DFT results

EuIr4In2Ge4 (I-42m)
functional: r²SCAN
remark: without scattering by electrons or spins
κ_L along a at 300 K (BTE, r2SCAN): 3.47 W/(m·K)
κ_L along b at 300 K (r2SCAN, phonon BTE): 3.47 W/(m·K)
lattice contribution to the c-axis thermal conductivity at 300 K from Boltzmann transport theory at the r2SCAN level: 3.60 W/(m·K)
κ_L (avg., isotopically pure, 300 K, r2SCAN-BTE): 3.53 W/(m·K)
r2SCAN Boltzmann-transport lattice thermal conductivity κ_l along the best-conducting direction at 300 K: 3.60 W/(m·K)

Er2Te4O11 (C2/c)
functional: r²SCAN
κ_L along a at 300 K (BTE, r2SCAN): 3.15 W/(m·K)
κ_L along b at 300 K (r2SCAN, phonon BTE): 2.72 W/(m·K)
lattice contribution to the c-axis thermal conductivity at 300 K from Boltzmann transport theory at the r2SCAN level: 2.35 W/(m·K)
phonon MFP at 50% of cumulative κ_L at 300 K from the Boltzmann transport equation with r2SCAN: 33.3 nm
κ_L (avg., isotopically pure, 300 K, r2SCAN-BTE): 2.57 W/(m·K)
τ_4ph⁻¹/τ_tot⁻¹ for heat-carrying modes (r2SCAN-BTE, T = 300 K): 7.6 %